Pd3Au [Pmm2] / PBEsol / electron-phonon coupling parameter 0.380 / 300 K electron mean free path 5.487 nm
NbZn [P21/m] / r2SCAN / electron-phonon coupling parameter 0.459 / 300 K electron mean free path 5.140 nm
TaW [Cmme] / PBEsol / electron-phonon coupling parameter 0.380 / 300 K electron mean free path 10.41 nm
TiMo2Al [Ama2] / r2SCAN / electron-phonon coupling parameter 0.861 / 300 K electron mean free path 1.815 nm
TiZrW2N4 [Amm2] / PBEsol (remark: doubtful) / electron-phonon coupling parameter 0.111 / 300 K electron mean free path 16.29 nm
AuLi [P213] / r2SCAN / electron-phonon coupling parameter 0.390 / 300 K electron mean free path 9.112 nm
RuRhGa2 [Fm-3m] / r2SCAN / electron-phonon coupling parameter 0.163 / 300 K electron mean free path 26.90 nm
WMoPt2 [Pmm2] / r2SCAN / electron-phonon coupling parameter 0.372 / 300 K electron mean free path 6.769 nm